formula	space group	theory	remark	ω_max(Γ) [cm-1]
cesium copper tribromide (CsCuBr3)	I4/mmm	PET-OMat-S (machine-learned potential)	without LO-TO splitting	294
Nb2MoGe6	C222	PET-OMat-S (machine-learned potential)	without LO-TO splitting	260